[rev-vdW-DF2//r²SCAN+rVV10] uncovered cubic TaN(100) in a distorted form, reaction Ta(NMe2)5 → Ta(NMe2)4* + NMe2* (Ta(NMe2)5 = pentakis(dimethylamido)tantalum), cell footprint 1.54 nm² (remark: r2SCAN+rVV10 missed its lab check on barriers; a higher saddle may lie on the way; a structure isn't fully relaxed; its electronic state is in doubt; the adsorbed molecule has a nearly broken bond; the ideal slab's distortion is peculiar to this cell; the saddle covers only part of the step; the saddle may be that of another motion): transition-state energy relative to the adsorbed state = 0.13 eV
[rev-vdW-DF2//r²SCAN+rVV10] hydroxylated m-HfO₂(1̄11) (2.3 terminal OH/nm², 2.3 bridging OH/nm²), reaction O-H* + HfCp(NMe2)3 → O-Hf(NMe2)3* + CpH (HfCp(NMe2)3 = (cyclopentadienyl)tris(dimethylamido)hafnium), cell footprint 1.31 nm² (remark: r2SCAN+rVV10 missed its lab check on barriers; a lower path may exist): transition-state energy relative to the adsorbed state = 1.02 eV, ETS − E(separated reactants) = -0.04 eV